- diamond cubic Si, substitutional O impurity (OSi), q = 0, C2v: RPBE at r2SCAN's lattice mean distance from O to 2 Si neighbours (for the defect's O, 64-site cell, one k-point) 1.719 Å